Calculated properties

Formula; System; Method; Remark; Result
F–Ge pair (neutral atoms, isolated); lowest electronic state found; scalar-relativistic r²SCAN; -; "E(HOMO) at a distance of 1 Å -2.93 eV; E(HOMO) at a distance of 1.1 Å -3.01 eV; E(HOMO) at a distance of 1.2 Å -3.16 eV; E(HOMO) at a distance of 1.3 Å -3.34 eV; E(HOMO) at a distance of 1.4 Å -3.55 eV; E(HOMO) at a distance of 1.5 Å -3.77 eV"
Fe–Kr pair (neutral atoms, isolated); lowest electronic state found; scalar-relativistic r²SCAN; -; "E(HOMO) at a distance of 0.25 Å -5.79 eV; E(HOMO) at a distance of 0.3 Å -6.12 eV; E(HOMO) at a distance of 0.35 Å -4.12 eV; E(HOMO) at a distance of 0.4 Å -3.68 eV; E(HOMO) at a distance of 0.45 Å -4.47 eV; E(HOMO) at a distance of 0.5 Å -3.90 eV"
Na–Xe pair (neutral atoms, isolated); lowest electronic state found; scalar-relativistic r²SCAN; the basis may hold a barely bound electron too tightly; E(HOMO) at a distance of 0.35 Å -0.86 eV
K–Se pair (neutral atoms, isolated); lowest electronic state found; scalar-relativistic r²SCAN; -; "E(HOMO) at a distance of 0.2 Å -4.62 eV; E(HOMO) at a distance of 0.25 Å -5.29 eV; E(HOMO) at a distance of 0.3 Å -5.18 eV; E(HOMO) at a distance of 0.35 Å -5.06 eV; E(HOMO) at a distance of 0.4 Å -4.97 eV; E(HOMO) at a distance of 0.45 Å -4.03 eV"
Cr–Pb pair (neutral atoms, isolated); lowest electronic state found; scalar-relativistic r²SCAN; -; "E(HOMO) at a distance of 0.3 Å -2.59 eV; E(HOMO) at a distance of 0.35 Å -3.50 eV; E(HOMO) at a distance of 0.4 Å -4.42 eV; E(HOMO) at a distance of 0.45 Å -4.67 eV; E(HOMO) at a distance of 0.5 Å -4.83 eV; E(HOMO) at a distance of 0.6 Å -5.00 eV"
As–Tl pair (neutral atoms, isolated); lowest electronic state found; scalar-relativistic r²SCAN; -; E(HOMO) at a distance of 2.4 Å -4.71 eV
an isolated pair of neutral He and Ag atoms; lowest electronic state found; scalar-relativistic r²SCAN; -; "E(HOMO) at a distance of 2.2 Å -4.62 eV; E(HOMO) at a distance of 2.4 Å -4.72 eV; E(HOMO) at a distance of 2.6 Å -4.79 eV; E(HOMO) at a distance of 2.8 Å -4.83 eV"
Cr–Cs pair (neutral atoms, isolated); lowest electronic state found; scalar-relativistic r²SCAN; -; "E(HOMO) at a distance of 0.7 Å -4.38 eV; E(HOMO) at a distance of 0.8 Å -3.85 eV; E(HOMO) at a distance of 0.9 Å -4.06 eV; E(HOMO) at a distance of 1 Å -4.69 eV; E(HOMO) at a distance of 1.1 Å -4.58 eV; E(HOMO) at a distance of 1.2 Å -4.02 eV"
an isolated pair of neutral Cr and Re atoms; lowest electronic state found; scalar-relativistic r²SCAN; -; "E(HOMO) at a distance of 0.3 Å -5.15 eV; E(HOMO) at a distance of 0.35 Å -6.32 eV; E(HOMO) at a distance of 0.4 Å -4.83 eV; E(HOMO) at a distance of 0.45 Å -3.69 eV; E(HOMO) at a distance of 0.5 Å -3.49 eV; E(HOMO) at a distance of 0.6 Å -2.50 eV"
He–Ba pair (neutral atoms, isolated); lowest electronic state found; scalar-relativistic r²SCAN; -; "E(HOMO) at a distance of 1.4 Å -3.18 eV; E(HOMO) at a distance of 1.5 Å -3.13 eV; E(HOMO) at a distance of 1.6 Å -3.08 eV; E(HOMO) at a distance of 1.8 Å -3.02 eV; E(HOMO) at a distance of 2 Å -2.99 eV; E(HOMO) at a distance of 2.2 Å -2.99 eV"
V–Cr pair (neutral atoms, isolated); lowest electronic state found; scalar-relativistic r²SCAN; -; "E(HOMO) at a distance of 0.2 Å -5.11 eV; E(HOMO) at a distance of 0.25 Å -3.36 eV; E(HOMO) at a distance of 0.3 Å -4.55 eV; E(HOMO) at a distance of 0.35 Å -4.43 eV; E(HOMO) at a distance of 0.4 Å -4.75 eV; E(HOMO) at a distance of 0.45 Å -4.74 eV"
H–B pair (neutral atoms, isolated); lowest electronic state found; scalar-relativistic r²SCAN; -; "E(HOMO) at a distance of 0.6 Å -5.48 eV; E(HOMO) at a distance of 0.7 Å -5.40 eV; E(HOMO) at a distance of 0.8 Å -5.39 eV; E(HOMO) at a distance of 0.9 Å -5.42 eV; E(HOMO) at a distance of 1 Å -5.49 eV"
In–Hf pair (neutral atoms, isolated); lowest electronic state found; scalar-relativistic r²SCAN; -; "E(HOMO) at a distance of 0.9 Å -3.96 eV; E(HOMO) at a distance of 1 Å -4.37 eV; E(HOMO) at a distance of 1.1 Å -4.53 eV; E(HOMO) at a distance of 1.2 Å -4.65 eV; E(HOMO) at a distance of 1.3 Å -4.57 eV; E(HOMO) at a distance of 1.4 Å -4.14 eV"
an isolated pair of neutral Br and Mo atoms; lowest electronic state found; scalar-relativistic r²SCAN; -; "E(HOMO) at a distance of 0.7 Å -3.59 eV; E(HOMO) at a distance of 0.8 Å -4.14 eV; E(HOMO) at a distance of 0.9 Å -4.32 eV; E(HOMO) at a distance of 1 Å -4.19 eV; E(HOMO) at a distance of 1.1 Å -3.75 eV; E(HOMO) at a distance of 1.2 Å -3.80 eV"
Ca–Sr pair (neutral atoms, isolated); lowest electronic state found; scalar-relativistic r²SCAN; -; "E(HOMO) at a distance of 0.25 Å -3.16 eV; E(HOMO) at a distance of 0.3 Å -3.56 eV; E(HOMO) at a distance of 0.35 Å -3.65 eV; E(HOMO) at a distance of 0.4 Å -3.48 eV; E(HOMO) at a distance of 0.45 Å -3.40 eV; E(HOMO) at a distance of 0.5 Å -3.38 eV"
an isolated pair of neutral Rb and Hg atoms; lowest electronic state found; scalar-relativistic r²SCAN; -; "E(HOMO) at a distance of 0.35 Å -4.65 eV; E(HOMO) at a distance of 0.4 Å -2.26 eV; E(HOMO) at a distance of 0.45 Å -2.34 eV; E(HOMO) at a distance of 0.5 Å -3.03 eV; E(HOMO) at a distance of 0.6 Å -3.29 eV; E(HOMO) at a distance of 0.7 Å -2.93 eV"